At the r²SCAN+rVV10 level, C16H12N2O2 [P-1] (remark: without LO-TO splitting) shows a highest zone-center phonon frequency of 3227 cm⁻¹.
At the r²SCAN+U level, BCoNi2O5 ludwigite (remark: without LO-TO splitting) shows a highest zone-center phonon frequency of 1358 cm⁻¹.
According to r²SCAN, CKN7 [P21/c] (remark: without LO-TO splitting) has a highest zone-center phonon frequency of 2258 cm⁻¹.
At the r²SCAN+U level, CaLaMnNbO6 [Pc] (remark: without LO-TO splitting) shows a highest zone-center phonon frequency of 727 cm⁻¹.
At the r²SCAN+rVV10 level, PbO [Pnma] (remark: without LO-TO splitting) shows a highest zone-center phonon frequency of 532 cm⁻¹.
At the r²SCAN level, La2O4SeSi [Pbcm] (remark: without LO-TO splitting) shows a highest zone-center phonon frequency of 948 cm⁻¹.
At the r²SCAN level, Cr3Rh [Pm-3n] (remark: without LO-TO splitting) shows a highest zone-center phonon frequency of 275 cm⁻¹.
At the r²SCAN level, O6RuSbSn [P42nm] (remark: without LO-TO splitting) shows a highest zone-center phonon frequency of 756 cm⁻¹.